- dissociative (e,2e) reaction of gas-phase BH2I leading to neutral BH2 and the I⁺ ion: ωB97M-V//ωB97X-D3(BJ) (remark: not checked against measurements) thermodynamic threshold (T = 0 K) 13.99 eV
- gas-phase ion-pair formation e⁻ + InMe(SMe) → In(SMe)⁺ + CH3⁻ + e⁻: CCSD(T)//ωB97X-D3(BJ) (remark: not checked against measurements) thermodynamic threshold (T = 0 K) 8.67 eV
- electron-impact cracking of CH2I gas to CHI⁺ + H + 2e⁻: r2SCAN-D4//ωB97X-D3(BJ) (remark: not checked against measurements) thermodynamic threshold (T = 0 K) 13.02 eV
- gas-phase dissociative ionization e⁻ + n-C6H14 → CH3CH2CHCH2CH2CH3⁺ + H + 2 e⁻, parent molecule: hexane: ωB97M-V//ωB97X-D3(BJ) thermodynamic threshold (T = 0 K) 11.03 eV
- dissociative attachment process e + SiFBr2 → F + SiBr2⁻ in the gas phase: r2SCAN-D4//ωB97X-D3(BJ) (remark: not checked against measurements) thermodynamic threshold (T = 0 K) 3.29 eV
- gas-phase dissociative electron attachment e⁻ + MeCHO → CH2CHO⁻ + H, parent molecule: acetaldehyde: ωB97M-V//ωB97X-D3(BJ) (remark: not checked against measurements) thermodynamic threshold (T = 0 K) 2.25 eV
- the gas-phase dissociative electron attachment e⁻ + GaCl2(AsH3) → GaCl(AsH3) + Cl⁻: PBE0-D3(BJ)//ωB97X-D3(BJ) (remark: not checked against measurements) thermodynamic threshold (T = 0 K) -1.16 eV
- gas-phase ion-pair formation e⁻ + InMe2(NEtMe) → InMe2⁻ + NEtMe⁺ (rearranged) + e⁻: r2SCAN-D4//ωB97X-D3(BJ) (remark: not checked against measurements) thermodynamic threshold (T = 0 K) 6.60 eV
- the gas-phase ion-pair formation e⁻ + IrOF4 → IrOF3⁺ + F⁻ + e⁻: PBE0-D3(BJ)//ωB97X-D3(BJ) (remark: not checked against measurements) thermodynamic threshold (T = 0 K) 10.64 eV
- gas-phase dissociative attachment (e + Mo(CO)3(PF3) → PF3⁻ + Mo(CO)3): ωB97M-V//ωB97X-D3(BJ) (remark: not checked against measurements) thermodynamic threshold (T = 0 K) 1.77 eV
- dissociative attachment process e + WCl2 → Cl + WCl⁻ in the gas phase: B2GP-PLYP-D3(BJ)//ωB97X-D3(BJ) (remark: not checked against measurements; a ground state's spin is unsure) thermodynamic threshold (T = 0 K) 3.04 eV
- gas-phase dissociative electron attachment e⁻ + BH2(NMe3) → BH2⁻ + NMe3: PBE0-D3(BJ)//ωB97X-D3(BJ) (remark: not checked against measurements; a ground state's spin is unsure) thermodynamic threshold (T = 0 K) 1.34 eV
- gas-phase DEA reaction e⁻ + LiI → Li⁻ + I: B2GP-PLYP-D3(BJ)//ωB97X-D3(BJ) (remark: not checked against measurements) thermodynamic threshold (T = 0 K) 3.02 eV
- the gas-phase dissociative electron attachment e⁻ + MnH(CO)2 → Mn(CO)2 + H⁻: ωB97M-V//ωB97X-D3(BJ) (remark: not checked against measurements; a ground state's spin is unsure) thermodynamic threshold (T = 0 K) 1.98 eV
- gas-phase dissociative ionization e⁻ + Ge(CH2SiMe3)Cl3 → GeCl3⁺ + CH2SiMe3 + 2 e⁻: ωB97M-V//ωB97X-D3(BJ) (remark: not checked against measurements) thermodynamic threshold (T = 0 K) 11.91 eV
- electron-impact cracking of SeBr3 gas to SeBr2⁺ + Br + 2e⁻: r2SCAN-D4//ωB97X-D3(BJ) (remark: not checked against measurements) thermodynamic threshold (T = 0 K) 9.85 eV
- the gas-phase dissociative electron attachment e⁻ + TiMeF2 → TiMeF + F⁻: CCSD(T)//ωB97X-D3(BJ) (remark: not checked against measurements) thermodynamic threshold (T = 0 K) 3.26 eV
- gas-phase dissociative electron attachment e⁻ + 1,3,5-C6H3F3 → C6H3F2 (SMILES Fc1c[c]cc(F)c1) + F⁻, parent molecule: 1,3,5-trifluorobenzene: CCSD(T)//ωB97X-D3(BJ) (remark: not checked against measurements) thermodynamic threshold (T = 0 K) 2.03 eV
- gas-phase dissociative electron attachment e⁻ + Hguan → CH3CHNC(N(CH3)2)NHCH(CH3)2⁻ + CH3, parent molecule: N,N'-diisopropyl-N'',N''-dimethylguanidine: B2GP-PLYP-D3(BJ)//ωB97X-D3(BJ) (remark: not checked against measurements) thermodynamic threshold (T = 0 K) 3.13 eV
- gas-phase dissociative ionization e⁻ + Hthd → (CH3)3CC(O)CHC(OH)C(CH2)(CH3)2⁺ (rearranged) + H + 2 e⁻, parent molecule: 2,2,6,6-tetramethyl-3,5-heptanedione (enol): PBE0-D3(BJ)//ωB97X-D3(BJ) thermodynamic threshold (T = 0 K) 9.36 eV
- the gas-phase dissociative electron attachment e⁻ + WO2I2 → WOI2 + O⁻: ωB97M-V//ωB97X-D3(BJ) (remark: not checked against measurements; unsure, as CCSD(T) disagrees) thermodynamic threshold (T = 0 K) 5.28 eV
- the gas-phase dissociative electron attachment e⁻ + NiMe2 → NiMe + CH3⁻: B2GP-PLYP-D3(BJ)//ωB97X-D3(BJ) (remark: not checked against measurements; a ground state's spin is unsure; spin-contaminated) thermodynamic threshold (T = 0 K) 2.17 eV
- the gas-phase dissociative electron attachment e⁻ + PH(NHMe)2 → P(NHMe)2⁻ + H: CCSD(T)//ωB97X-D3(BJ) (remark: not checked against measurements) thermodynamic threshold (T = 0 K) 2.73 eV
- gas-phase dissociative electron attachment e⁻ + ZrCpH2 → ZrH2 + Cp⁻: ωB97M-V//ωB97X-D3(BJ) (remark: not checked against measurements) thermodynamic threshold (T = 0 K) 2.93 eV